Computed values

When a (110)-oriented Pd5TlAs surface in No. 123 (slab: large) is calculated with RPBE, the adsorption energy of H by RPBE is -0.34 eV, the adsorption energy of S by RPBE is -1.808 eV and the adsorption energy of H less that of S by RPBE is 1.47 eV.
When a (114)-oriented NbNi12Sn3 surface in No. 123 is calculated with RPBE, the adsorption energy of H by RPBE is -0.747 eV, the adsorption energy of CO by RPBE is -1.71 eV and the adsorption energy of H less that of CO by RPBE is 0.97 eV.
We ran RPBE on a (001)-oriented Ti4SnSb surface in No. 107 and found that its adsorption energy of H by RPBE is 0.29 eV, its adsorption energy of OH by RPBE is -1.08 eV and its adsorption energy of H less that of OH by RPBE is 1.37 eV.
We ran RPBE on a (112)-oriented TaNiAs surface in No. 62 and found that its adsorption energy of H by RPBE is -0.771 eV.
We ran RPBE on a (100)-oriented Y5Ge4 surface in No. 64 and found that its adsorption energy of H by RPBE is -0.57 eV.
We ran RPBE on a (131)-oriented LaCoGe2 surface in No. 63 and found that its adsorption energy of H by RPBE is -0.23 eV, its adsorption energy of OH by RPBE is -0.91 eV and its adsorption energy of H less that of OH by RPBE is 0.67 eV.
When Zr6ON5 in No. 12 is calculated with RPBE, the adsorption energy of H by RPBE is -0.39 eV.
We ran RPBE on a (10-10)-oriented Tc3Ni surface in No. 194 and found that its adsorption energy of H by RPBE is -0.47 eV, its adsorption energy of OH by RPBE is -0.35 eV and its adsorption energy of H less that of OH by RPBE is -0.12 eV.
We ran RPBE on the (0001) surface of Mo2Ga2C in P63/mmc and found that its adsorption energy of H by RPBE is -0.30 eV, its adsorption energy of Cl by RPBE is -1.14 eV and its adsorption energy of H less that of Cl by RPBE is 0.84 eV.
When a (100)-oriented BiInS2 surface in No. 11 is calculated with RPBE (remark: relaxed again to a volume 10% larger than its try's), the adsorption energy of H by RPBE is 0.47 eV.
We ran RPBE on the (20-21) surface of HfZr3N2 in P-3m1 and found that its adsorption energy of H by RPBE is -1.34 eV.
We ran RPBE on a (001)-oriented Ni3Pt4Sn surface in No. 139 and found that its adsorption energy of H by RPBE is -0.11 eV, its adsorption energy of S by RPBE is -0.472 eV and its adsorption energy of H less that of S by RPBE is 0.36 eV.
When a (201)-oriented Ca3V2O8 surface in No. 12 is calculated with RPBE (remark: relaxed again to an a axis 6% longer than its try's), the adsorption energy of H by RPBE is 0.56 eV.
When a (11-20)-oriented Nb2C surface in No. 164 (slab: large) is calculated with RPBE, the adsorption energy of H by RPBE is -1.20 eV.
We ran RPBE on the (100) surface of antiperovskite Sr3SnO in Pm-3m (slab: large) and found that its adsorption energy of H by RPBE is -0.77 eV.
We ran RPBE on a (10-10)-oriented Zr5Sn3B surface in No. 193 and found that its adsorption energy of H by RPBE is -0.65 eV.
We ran RPBE on a (001)-oriented Sc4PdTe surface in No. 62 and found that its adsorption energy of H by RPBE is -1.07 eV, its adsorption energy of S by RPBE is -3.67 eV and its adsorption energy of H less that of S by RPBE is 2.60 eV.
When a (001)-oriented ZrCo2B2 surface in No. 139 is calculated with RPBE, the adsorption energy of H by RPBE is -0.37 eV, the adsorption energy of N by RPBE is -1.98 eV and the adsorption energy of H less that of N by RPBE is 1.61 eV.
When Sc5Bi4Te in No. 87 is calculated with RPBE, the adsorption energy of H by RPBE is 0.48 eV.
When a (010)-oriented Sm3Ir surface in No. 62 is calculated with RPBE, the adsorption energy of H by RPBE is -0.85 eV, the adsorption energy of CO by RPBE is -1.611 eV and the adsorption energy of H less that of CO by RPBE is 0.76 eV.
When the (010) surface of SrPd5Sn3 in Cmcm is calculated with RPBE, the adsorption energy of H by RPBE is 0.20 eV.
We ran RPBE on a (010)-oriented Sn3S surface in No. 25 (remark: relaxed again to a volume 9% larger than its try's) and found that its adsorption energy of H by RPBE is 0.34 eV, its adsorption energy of OH by RPBE is 0.12 eV and its adsorption energy of H less that of OH by RPBE is 0.22 eV.
We ran RPBE on a (001)-oriented Mn6FeSnN2 surface in No. 123 and found that its adsorption energy of H by RPBE is -0.21 eV.
We ran RPBE on a (130)-oriented Ta3SiC surface in No. 63 and found that its adsorption energy of H by RPBE is -0.72 eV.